Computed values

- bare molybdenum(110), reaction Mo(C6H6)2 → C12H11Mo* + H* (by C-H scission) at a full inhibitor layer of (dimethylamino)trimethylsilane (bound by SiMe3(NMe2) → SiC5H14N* + ½ H2; 2.0 per nm²), 1.54 nm² surface unit cell, gas-phase pressure of 10 Pa: transition-state theory on optB88-vdW//r²SCAN+rVV10 (remark: not checked against measurements; an unconfirmed saddle; the inhibitors move aside, over an unknown barrier; with estimated vibrations) Arrhenius activation energy at 250 °C, relative to the adsorbed state 0.98 eV, lg(k/s⁻¹) for the reaction starting from the adsorbed state, 250 °C 2.3, log10 of the reverse rate constant in s⁻¹ at 250 °C 1.8
- Si$_2$N$_2$O in non-crystalline form, reaction Si-O + H2O → Si-OH + H-O of one molecule with one Si-O bond, averaged over 3 representative bonds: rev-vdW-DF2 on r²SCAN+rVV10 geometries (remark: barely checked against measurements; a learned potential made the glass; probably about 0.2 eV too low, to judge by coupled cluster on molecules; at some sites the attacked bond doesn't fully break; at some sites it includes the molecule's move from another atom, where it may react more easily) E$_{TS}$ − E(lowest state of the molecule beside the bond) 2.28 eV
- gas-phase reaction SiH3I → SiHI + H2: CCSD(T)//PBE0-D3(BJ) (remark: the same calculation in ωB97M-V missed its lab check on main-group barriers) ΔH‡(298 K), single step 249.0 kJ/mol
- gas-phase negative ion formation via e⁻ + WF$_4$ → WF$_3$ + F⁻: r²SCAN-D4//ωB97X-D3(BJ) (remark: not checked against measurements; a ground state's spin is unsure) thermodynamic threshold (T = 0 K) 2.27 eV
- the gas-phase reaction Si(SiCl3)(NMe2)3 → Si(NMe2)3 + SiCl3: a collision-limit estimate on r²SCAN-D4//PBE0-D3(BJ) (remark: not checked against measurements) log10 of an upper bound on the high-pressure rate constant in s⁻¹ at 200 °C -15.0, log10 of an upper bound on the high-pressure rate constant in s⁻¹ at 300 °C -8.8, log10 of an upper bound on the high-pressure rate constant in s⁻¹ at 400 °C -4.5
- gaseous GeO, name: germanium monoxide: PBE0-D3(BJ)//ωB97X-D3(BJ) (remark: not checked against measurements) adiabatic ionization potential 10.70 eV, E(neutral) − E(anion) with both at the neutral equilibrium geometry 0.27 eV, electron affinity E(optimized neutral) − E(optimized anion) 0.35 eV, negative-ion vertical detachment energy 0.41 eV
- BP (space group F-43m), twin lamella three spacings thick on (111), both faces together: PBEsol on r²SCAN geometries change in electron potential energy across the fault in the direction of the cation face -0.096 eV
- underdense amorphous InGaZnO$_4$ of density 5.53 g/cm³, O atom (neighbours Zn at 1.91 Å (which has 4 O), Zn at 2.07 Å (5 O), In at 2.14 Å (4 O), In at 2.23 Å (5 O); 2.37 Å from the defect) at an O vacancy (charge +1; the missing O was bonded to 2 In and 2 Zn; nearest metals In at 1.9 Å, In at 2.2 Å, Zn at 2.4 Å, Zn at 3.1 Å and Zn at 3.6 Å): LAK on r²SCAN geometries (remark: not checked against measurements; a learned potential made the glass; this form is never the stable one in HSE06) ¹⁷O isotropic hyperfine coupling constant -60.3 MHz, smallest-magnitude principal value of the ¹⁷O hyperfine tensor -51.4 MHz, intermediate-magnitude ¹⁷O A-tensor principal component -51.6 MHz, ¹⁷O HFC tensor principal value of greatest magnitude -78.0 MHz
- gaseous Ge(SH)4, name: tetrakis(sulfanyl)germane: ωB97X-D3(BJ) energy of zero-point vibrations 1.065 eV
- amorphous In-Ga-Zn oxide (In:Ga:Zn = 2:1:1), O atom (bonded to 1 In, 1 Ga and 2 Zn; 3.81 Å from the defect) at an O vacancy holding two H (charge +2; as one H on metal and a hydroxyl; the missing O was bonded to 1 In, 1 Ga and 1 Zn; nearest metals Ga at 1.8 Å, Zn at 2.1 Å, In at 2.1 Å, Ga at 3.0 Å and Zn at 3.6 Å): r²SCAN (remark: not checked against measurements; a learned potential made the glass; includes a lasting rearrangement of the glass; without the cell's charged background, about 0.2 eV higher per unit of positive charge; with the core hole its sign may differ) initial-state O 1s core-level shift (CLS) from the mean O binding energy in the defect-free film 0.49 eV, O 1s BE shift (initial state only, same atom, defective minus pristine) 0.05 eV
- a-Ga-Zn-O (cation ratio Ga:Zn = 2:1), Ga atom (bonded to 4 O; 3.37 Å from the defect) at an O vacancy holding one H (charge +1; as H on metal; the missing O was bonded to 2 Ga and 1 Zn; nearest metals Ga at 1.8 Å, Zn at 2.2 Å, Ga at 2.8 Å, Ga at 3.1 Å and Ga at 3.3 Å): r²SCAN (remark: not checked against measurements; a learned potential made the glass; without the cell's charged background, about 0.2 eV higher per unit of positive charge; with the core hole its sign may differ) initial-state Ga 1s core-level shift (CLS) from the mean Ga binding energy in the defect-free film -0.21 eV, Ga 1s BE shift (initial state only, same atom, defective minus pristine) 0.00 eV
- the reaction CHCHCHC(C)C* → CHCHCH* + CCC* on Ni/Si-terminated NiSi(111): optB88-vdW//rev-vdW-DF2 (remark: the same calculation in rev-vdW-DF2 missed its lab check) activation barrier relative to the adsorbed reactant 0.83 eV
- [ZrCl$_2$(OH)$_2$(H$_2$O)$_2$]⁰(aq), octahedral, S = 0: ωB97M-V/SMD//B3LYP-D4 with 12 explicit outer waters net intrinsic atomic orbital charge of the outer-sphere water molecules 0.24 e
- Al$_3$Hf (space group I4/mmm), substitutional Cl (Cl_Hf) in the off-centre configuration, Al3Ti-type structure: r²SCAN (remark: not checked against measurements) defect formation energy relative to the lowest-energy Cl site at the Al-rich limit where a native defect becomes spontaneous 0.00 eV, defect formation energy relative to the lowest-energy Cl site at the Hf-rich limit where a native defect becomes spontaneous 2.76 eV, E$_f$ − E$_f$,min for Cl sites at mid-range chemical potentials 1.14 eV
- diamond cubic Si (space group Fd$\bar{3}$m), carbon–zinc complex (C$_{Si}$–Zn$_{Si}$), charge -2, atom: C with 3 Si at 1.93 Å and 1 Zn at 2.17 Å, part of the defect: r²SCAN ΔSCF (remark: such values missed their lab check; one k-point can split like atoms by about 0.3 eV) C 1s BE shift referenced to the carbon-on-silicon defect with charge 0 -1.50 eV, initial-state C 1s binding-energy shift with respect to the C_Si defect with charge 0 -1.54 eV, C 1s XPS shift due to final-state effects (referenced to carbon substituting for silicon in the 0 charge state) 0.04 eV
- α-cristobalite SiO2(101) with 4.9 single silanols per nm², loss peak (mostly the O-H stretch of OH bonded to Hf and Si) in the infrared difference spectrum (after less before, reacting groups only, field normal to the surface, 20 cm-1 line width) of the step Hf-O-H* + SiCl4 → Hf-O-SiCl3* + HCl (earlier: HfCl4 binds at O-H and loses Cl as HCl, then H2O replaces the grafted group's Cl with OH, releasing HCl (three times)), 1.6 nm² cell: r²SCAN+rVV10 (remark: not checked against measurements; the product may have lower forms) IR int. loss (normalized per cell, height-matched single line) 10 km/mol